DFT results

A neutral vacant Sc site in YSc2Al3N6 (P-3m1, #164) (48-atom cell, chemical potentials of the pure elements) was studied in r2SCAN+rVV10, where its defect formation enthalpy ΔHf equals 9.94 eV. Within hybrid DFT (HSE06), a neutral Zr vacancy (7-fold site) in Zr5Pb3Sb (P63/mcm) (36-atom cell, from the pure elements) (remark: doubtful: it includes the strain energy of another functional's geometry) is found to have a defect formation enthalpy ΔHf of 2.02 eV.